DFT results

Crystal & Space group & System & observed & Theory & Remark & Result \\
\hline
Ba-doped tetragonal (P42/nmc) Hf$_{0.5}$Zr$_{0.5}$O$_2$ with Ba on 3.12% of cation sites and compensating vacancies on 1.56% of O sites & - & polar-phase (111) in-plane lattice, ε$_∥$ = 0%, this phase in its lowest-energy epitaxial orientation, single quasirandom Zr$_{16}$Hf$_{15}$BaO$_{63}$ supercell & - & r2SCAN meta-GGA & the same calculation in r2SCAN+rVV10 missed its lab check; the tetragonal cell is distorted, and is tetragonal only on average & average clamped static dielectric constant 34.4; out-of-plane static dielectric constant (constant strain, fourfold axis ~55° from the surface normal) 30.6; lowest principal static κ at fixed strain 28.2; second-largest principal static permittivity at constant strain 30.4; largest principal static relative permittivity ε^S 44.5 \\
the reaction AlHF2* → AlHF* + F* on Ir(111) & - & - & - & r2SCAN+rVV10//rev-vdW-DF2 & the same calculation in rev-vdW-DF2 missed its lab check; a bond is so stretched that an adsorbate may be little more than its pieces; the barrier may be too low, as DFT didn't follow the whole path; the barrier may be far too high, as the path may not begin at the reactant's lowest pose & forward activation barrier from the adsorbed reactant 2.68 eV \\
hafnium disilicide (HfSi$_2$) & Cmcm & jump of one host Hf atom into a neighboring Hf vacancy, jump distance 3.64 Å, fractional displacement (0, 0, -1) & - & RPBE + a wind-force scattering model & the same calculation in r2SCAN missed its lab check; another atom leaves its site on the way; its sign is often wrong in transition metals & electron-wind parameter K = ρZ_wind for I ∥ jump vector, counted negative when the wind drives the atom along the electron flow -78 uOhm cm \\
gas-phase reaction Si(tBu)Cl3 → SiCl3 + tBu & - & - & - & CCSD(T)//PBE0-D3(BJ) & - & BDE_298 364.4 kJ mol⁻¹ \\
FeSi-type cobalt monosilicide & - & - & formation enthalpy = -100 kJ/mol (298 K) & optB88-vdW//rev-vdW-DF2 in VASP & - & formation energy per atom -0.48 eV atom⁻¹ \\
HfSiO4 & I41/amd & vacancy of O, charge -1, spin 1/2, about Cs symmetry, nucleus: Si with 4 O at 1.59 to 1.64 Å, 3.16 Å from the atom with the most spin & - & r2SCAN on HSE06 geometries & this charge is never the stable one; the isotropic part lacks core polarization & isotropic hyperfine interaction with the ²⁹Si nucleus -25.7 MHz; A$_{dip}$(²⁹Si) (A∥ = A$_{iso}$ + 2A_dip) -1.84 MHz \\
decomposition of surface-bound cyclo[CH(SiH$_3$)CHCHCHCH] to surface cyclopentadienyl and surface SiH$_3$ on Mo$_3$Si(110) terminated by Si & - & - & - & RPBE//rev-vdW-DF2 & - & forward activation barrier from the adsorbed reactant 0.32 eV; transition-state energy relative to the gas-phase reactant -0.33 eV \\
polar orthorhombic (Pca21) ZrO$_2$ with Y on 6.25% of the cation sites and compensating vacancies on 1.56% of the O sites & - & polar-phase (111) in-plane lattice, ε$_∥$ = +1%, this phase in its lowest-energy epitaxial orientation, single quasirandom Zr$_{30}$Y$_2$O$_{63}$ supercell & - & r2SCAN meta-GGA & not checked against measurements & shortest pseudocubic lattice parameter 5.109 Å; second-longest pseudocubic lattice parameter 5.145 Å; longest pseudocubic lattice parameter 5.314 Å \\
w-aluminum nitride & - & vacancy–Be defect pair (V$_\text{Al}$–Be$_\text{Al}$), spin-polarized, total moment 1 μB at charge state +1 and 0 μB at charge state 0, not the lowest-energy structure but a metastable one at charge state +1 & - & HSE06 + one-dimensional multiphonon theory & the same atoms are lower as another defect; may be a broken-symmetry spin state; the spin is unsure; from an extrapolated curve; near or past the s-wave limit, so it only shows fast capture; such values missed their lab check badly, and real capture can be far faster & direct multiphonon hole capture cross-section at 300 K, charge state 0 1.1e-14 cm²; direct multiphonon hole capture cross-section at 150 K, charge state 0 1.2e-14 cm²; direct multiphonon hole capture cross-section at 450 K, charge state 0 1.1e-14 cm²; hole capture coefficient C$_p$ at 300 K by direct multiphonon capture, initial charge state 0 9.8e-08 cm³/s; thermal activation energy of σ$_p$ near 300 K, hole capture by the defect in charge state 0 0.00 eV \\
interstitial F in amorphous In-Ga-O with an In/Ga atomic ratio of 3/1 & - & site where it relaxes to a fluoride ion in charge state -1, F coordinated to two In atoms at 2.20 and 2.25 Å, E$_F$ at the CBM, relative to ½F$_2$ & - & HSE06 (relaxed in HSE06) & a learned potential made the glass; not checked against measurements; one site in one model & formation energy in charge state -1 -2.97 eV \\
HBr(ads) on bare monoclinic-phase ZrO$_2$($\bar{1}$11) & - & associative (non-dissociative) adsorption at 0.75 nm⁻² & - & RPA@PBEsol//r2SCAN+rVV10 & not checked against measurements; at best metastable, as a reacted form is lower in r2SCAN+rVV10 & electronic adsorption energy ΔE$_{ads}$, exothermic negative -0.38 eV \\
silicon carbide (SiC) & F$\bar{4}$3m & coherent twin boundary on (111), rotational twin, 3% compressive strain normal to the plane, including the work against the corresponding constant stress, periodic images 34 Å apart & - & TASK on r2SCAN geometries & not checked against measurements; a shift away from the gap comes only from the repetition; not converged with the faults' spacing & computed narrowing of the energy gap E$_g$ -0.064 eV; ΔE$_{VBM}$ (E$_{VBM}$ minus that of the perfect crystal) 0.004 eV; E$_{CBM}$ − E$_{CBM}$(perfect crystal) 0.069 eV \\
vitreous InGaZnO$_4$ & - & one H2O molecule & - & rev-vdW-DF2 on r2SCAN+rVV10 geometries & not checked against measurements; a learned potential made the glass; for the intact gas, which may also react with the glass; may be too low, as a cell with no path isn't counted; in some cells the gas reacts beyond the saddle & barrier to permeation (highest point of the easiest path through the glass, relative to the free gas, median from one cell) 2.76 eV; barrier to diffusion (highest point of the easiest path through the glass, relative to the lowest site, median from one cell) 2.95 eV \\
CuAl2 & I4/mcm & S trapped at a vacancy of Cu, S next to 5 Al and 1 Cu, one Al atom moved from its own site to a site of Cu, including the vacancy's formation, S taken from H2S with release of H2, removed Cu referred to the pure element & - & r2SCAN meta-GGA & not checked against measurements & heat of solution without zero-point correction 1.22 eV; dissolution energy including zero-point vibrational energy 1.13 eV \\
a-Si$_3$N$_4$ surface bearing 4.3 NH$_2$ groups and 4.3 NH groups per nm² & - & reaction N-H* + SiMe2(tBu)(NMe2) → N-SiMe2(tBu)* + HNMe2 (SiMe2(tBu)(NMe2) = (tert-butyl)(dimethylamino)dimethylsilane), 1.16 nm² of surface per supercell & - & rev-vdW-DF2//r2SCAN+rVV10 & r2SCAN+rVV10 missed its lab check on barriers; its edge-sharing tetrahedra may be unusually reactive; one patch of a glass that a learned potential made; the slab has a lower form & E$_{TS}$ − E$_{IS}$, with the adsorbed state as initial state (IS) 1.53 eV; transition-state energy referenced to the reactants at infinite separation 0.90 eV \\
Hf(NMe2)4 adsorbed on hydroxylated β-Ga2O3(010), with 5.8 terminal OH and 5.8 bridging OH per nm² & - & coverage 0.73 per nm², intact & - & RPBE-D3//r2SCAN+rVV10 & not checked against measurements; at best metastable, as a reacted form is lower in r2SCAN+rVV10 & electronic adsorption energy ΔE$_{ads}$, exothermic negative -1.40 eV \\
surface reaction Al(CH$_2$CHCH$_2$)Cl_ads → Al(CH$_2$CHCH$_2$)_ads + Cl_ads on RhAl(110), Al/Rh termination & - & - & - & optB88-vdW//rev-vdW-DF2 & the same calculation in rev-vdW-DF2 missed its lab check & forward activation barrier from the adsorbed reactant 0.53 eV \\
two-atom system of uncharged Ge and Pb in free space & - & lowest-lying state found, central collision (b = 0), energy in the centre-of-mass frame & - & scalar-relativistic CCSD(T) & not checked against measurements; lacks spin-orbit coupling, which matters here & distance of closest approach at 1 eV 1.956 Å; distance of closest approach at 3 eV 1.849 Å; distance of closest approach at 10 eV 1.656 Å; distance of closest approach at 30 eV 1.431 Å; distance of closest approach at 100 eV 1.167 Å \\
bare α-quartz SiO2(0001), closed by siloxane bridges & - & band of the antisymmetric C-H stretch of CH3 bonded to N (the 4th highest in wavenumber of 4 such; 4 modes per cell) at the reacting site after the step Hf(NEtMe)4 → Hf(NEtMe)3* + NEtMe*, 1.4 nm² cell & - & r2SCAN+rVV10 & such values missed their lab check in r2SCAN+rVV10; the product may have lower forms & intensity-weighted average harmonic wavenumber 2976 cm^-1; Morse estimate of the anharmonic vibrational wave number 2845 cm^-1; ω$_{harm}$ (D in place of H) 2203 cm^-1 \\
HCHO* → HCO* + H* on the Si-terminated (10$\bar{1}$1) surface of hexagonal MoSi$_2$ & - & - & - & harmonic transition-state theory on r2SCAN+rVV10//rev-vdW-DF2 & the same calculation in rev-vdW-DF2 missed its lab check on barriers & log10 k$_{fwd}$ (s⁻¹) at 200 °C 2.6; log10 k$_{fwd}$ (s⁻¹) at 300 °C 4.4; log10 k$_{fwd}$ (s⁻¹) at 400 °C 5.7; log10 of the reverse rate constant in s⁻¹ at 300 °C, per site at unit coverages 5.2; log10 of the fraction of gas-phase collisions with the surface that lead to reaction at 300 °C 0.0 \\
two-atom system of uncharged Be and W in free space & - & lowest-energy electronic solution found, vs. two non-interacting atoms & - & scalar-relativistic Hartree-Fock & not checked against measurements; lacks spin-orbit coupling, which matters here & interatomic potential at 2.2 Å -0.074 eV \\
CaPd$_5$ intermetallic & P6/mmm & - & - & HSE06 hybrid DFT & not checked against measurements; this method has a lower state, which isn't used & total Fermi surface area, summed over both spins 29.7 Å⁻²; average Fermi velocity 6.02 ×10⁵ m/s; electronic density of states at the Fermi energy, N(E$_F$) 0.671 states/(eV atom) \\
bare Pt(111) slab & - & one impact of a neutral 6.8 eV Xe atom, incidence angle 45° from the surface normal, impact parameters 1.59 and 1.69 Å to two top-layer Pt atoms, slab at 0 K, at peak force on the projectile & - & PBEsol on r2SCAN geometries & not checked against measurements; one trajectory, not a mean & potential energy relative to the slab at rest and the projectile at infinity 1.87 eV \\
H interstitial in a W(110)/monoclinic HfO$_2$(010)/W(110) stack & - & interface 2, 10.2 Å between the defect and the outermost electrode plane, in m-phase HfO$_2$, 9.4·10¹³ cm⁻² & - & r2SCAN meta-GGA & one site in one model & defect charge q for the Fermi level at that of the electrode -1 e; change in the electrode's Bader electron count caused by the defect -0.26; hydrogen Bader charge -0.53 e; d$_{min}$ of the H atom (bond to Hf) 1.96 Å \\
slab model of the tetragonal HfO$_2$ (101) surface (P42/nmc, free-standing, 6 cation layers) & - & indexed on a 3.6 × 3.6 × 5.2 Å cell, bare, doped with 1 N for O and 1 F for O per 45 Å² cell, dopants in the middle layers & - & r2SCAN+rVV10 & not checked against measurements; the doped film is only metastable & mean number of cations bound to N 4; average bond length d$_{avg}$ at the N site 2.100 Å; average Bader charge of N -1.68 e; mean number of cations bound to F 3; average bond length d$_{avg}$ at the F site 2.260 Å; average Bader charge of F -0.81 e \\
intermediate in the aqueous cleavage of the Si-Si bond of Si(BH3⁻)(SiH3)(OH)-SiH3 (a cluster model of silicon with boron) by HF & - & 3 further explicit waters, etchant at 1 mol/L, direct path with no adduct; at this point: with the bond broken and a new group on the center & - & ωB97M-V/SMD//B3LYP-D4 & - & q$_{IAO}$(central Si) 1.23 e; partial charge on the leaving silicon from intrinsic atomic orbital analysis -0.24 e; WBI of the newly formed Si–F bond 0.57 \\
amorphous SiBCN containing 8 atomic percent hydrogen (modeled as Si$_{28}$B$_{24}$N$_{54}$C$_8$H$_{10}$) & - & one He atom, at the bottleneck of one simulation cell, in a ring of 5 Si, 2 B and 7 N atoms, centered 1.64 Å from the nearest atom of the unperturbed glass, shortest contact He–H 1.75 Å & - & rev-vdW-DF2 on r2SCAN+rVV10 geometries & not checked against measurements; the glass is a bond-switching model & permeation barrier (highest point on the lowest-barrier path through the glass, relative to the free gas) 0.31 eV; overall diffusion barrier along the optimal minimum-energy path (MEP) through the glass, referenced to the lowest-energy site 0.37 eV \\
ZrOs$_2$ intermetallic & P6$_3$/mmc & relaxed using the r2SCAN functional & - & HSE06 hybrid DFT & - & average Fermi velocity 3.27 ×10⁵ m/s \\
diamond cubic silicon & Fd$\bar{3}$m & N–Ge defect pair (N$_\text{i}$–Ge$_\text{Si}$), charge 0, spin 1/2, about Cs symmetry, nucleus: Si with 1 N at 1.76 Å, 2 Si at 2.33 Å and 1 Ge at 2.49 Å, 3.0 Å from the atom with the most spin & - & r2SCAN on HSE06 geometries & the isotropic part lacks core polarization & isotropic hyperfine interaction with the ²⁹Si nucleus -57.5 MHz; A$_{dip}$(²⁹Si) (A∥ = A$_{iso}$ + 2A_dip) -1.41 MHz \\
niobium trialuminide (Al$_3$Nb) & I4/mmm & D0_22 structure, 0.2 at.% excess Nb & - & RPBE + dilute-defect thermodynamics & the same calculation in r2SCAN missed its lab check on diffusion in compounds & Q$_{eff}$ (Al vacancy, ∥ c, 300 °C), formation plus migration 2.52 eV; E$_a$ = E$_f$ + E$_m$ for diffusion along [001] mediated by Al antisite-vacancy pairs at 300 °C, effective value 12.22 eV; E$_a$ = E$_f$ + E$_m$ for diffusion along [001] mediated by Nb antisite-vacancy pairs at 300 °C, effective value 2.55 eV; c-axis effective activation energy for diffusion mediated by Al interstitials at 300 °C, E$_f$ + E$_m$ 5.58 eV \\
Si dangling bond bonded to two O atoms and one Si atom near the interface between SiO$_2$ and Si(001) in model 2 & - & 0.9 Å into the amorphous SiO2 from interface 1, total charge 0, reaction: Si-H → bare Si + H on a nearby anion & - & HISS & one path at one site in one model; a route with other bond changes is lower; the same calculation in HSE06 missed its lab check & forward activation energy 3.88 eV; reverse barrier 1.12 eV \\
the gas-phase dissociation CF3OCH3 → CH3OCF2 + F & - & parent molecule: methyl trifluoromethyl ether & - & ωB97M-V//ωB97X-D3(BJ) & not checked against measurements & bond dissociation energy D_0 5.51 eV \\